Calculated properties

According to PBEsol, monoclinic Ca$_2$CuF$_8$ [C2/m] (+3% (010) biaxial strain) has a maximum spin magnetic moment on a single atom of 0.504 μB, a strain energy of 9.825 meV atom⁻¹ and an average in-plane normal stress (+ tensile, − compressive) of 4.359 GPa.